Ag₂Au₈In₃ (C2/m) by DFT (r2SCAN) -> ε1 at 633 nm -18, absorptive part ε2 of the complex permittivity for 633 nm light 12
LaIrGeSi₂ (I4mm) by DFT (r2SCAN) -> ε1 at 633 nm 0.36, absorptive part ε2 of the complex permittivity for 633 nm light 22
SrNiPtSi₂ (I4̄m2) by DFT (r2SCAN) -> ε1 at 633 nm -2.1, absorptive part ε2 of the complex permittivity for 633 nm light 7.8
NiCu₃ (Pmmm) by DFT (r2SCAN) -> ε1 at 633 nm -10, absorptive part ε2 of the complex permittivity for 633 nm light 19
ordered Mg₀.₅Zn₀.₅Rh (P4/mmm) by DFT (r2SCAN) -> ε1 at 633 nm -3.4, absorptive part ε2 of the complex permittivity for 633 nm light 9.5
Hf4InC2Bi (P-6m2) by DFT (r2SCAN) -> ε1 at 633 nm -0.94, absorptive part ε2 of the complex permittivity for 633 nm light 15
Cu₂Au₂Sb (P4/mbm) by DFT (r2SCAN) -> ε1 at 633 nm -15, absorptive part ε2 of the complex permittivity for 633 nm light 21
V₂Rh₆Ir (C2/m) by DFT (r2SCAN) -> ε1 at 633 nm -21, absorptive part ε2 of the complex permittivity for 633 nm light 49
CaSn₂Ge (P4/mmm) by DFT (r2SCAN) -> ε1 at 633 nm -29, absorptive part ε2 of the complex permittivity for 633 nm light 22
A15 Nb3Ga (Pm-3n) by DFT (r2SCAN) -> ε1 at 633 nm -0.67, absorptive part ε2 of the complex permittivity for 633 nm light 31
LaIn2Ga2 (I4/mmm) by DFT (r2SCAN) -> ε1 at 633 nm -1.9, absorptive part ε2 of the complex permittivity for 633 nm light 22
Sc₄Ni₂PdIn (R3̄m) by DFT (r2SCAN) -> ε1 at 633 nm 2.4, absorptive part ε2 of the complex permittivity for 633 nm light 11
AgAuZn₄ (C2/m) by DFT (r2SCAN) -> ε1 at 633 nm -16, absorptive part ε2 of the complex permittivity for 633 nm light 19
Ti₅Si₂Sb (I4/mcm) by DFT (r2SCAN) -> ε1 at 633 nm 5.0, absorptive part ε2 of the complex permittivity for 633 nm light 18
PdSnGe (F4̄3m) by DFT (r2SCAN) -> ε1 at 633 nm -5.6, absorptive part ε2 of the complex permittivity for 633 nm light 23
La₂RuPd (P4/mmm) by DFT (r2SCAN) -> ε1 at 633 nm 3.4, absorptive part ε2 of the complex permittivity for 633 nm light 24
Pd6PtAu5 (Cmmm) by DFT (r2SCAN) -> ε1 at 633 nm -10, absorptive part ε2 of the complex permittivity for 633 nm light 17
BiSc₈S₄ (I4/m) by DFT (r2SCAN) -> ε1 at 633 nm -2.1, absorptive part ε2 of the complex permittivity for 633 nm light 15
Ba₃IrC₄ (C2/m) by DFT (r2SCAN) -> ε1 at 633 nm 9.7, absorptive part ε2 of the complex permittivity for 633 nm light 11
CaMg2Ga (P4/nmm) by DFT (r2SCAN) -> ε1 at 633 nm -16, absorptive part ε2 of the complex permittivity for 633 nm light 23
Ag3Zn3In (P63/m) by DFT (r2SCAN) -> ε1 at 633 nm -11, absorptive part ε2 of the complex permittivity for 633 nm light 21
MnPt₂Au (P4/mmm) by DFT (r2SCAN) -> ε1 at 633 nm 5.4, absorptive part ε2 of the complex permittivity for 633 nm light 33
BaGe₆ (Cmcm) by DFT (r2SCAN) -> ε1 at 633 nm 15, absorptive part ε2 of the complex permittivity for 633 nm light 22
Sc4AuS2 (Cmcm) by DFT (r2SCAN) -> ε1 at 633 nm -1.2, absorptive part ε2 of the complex permittivity for 633 nm light 11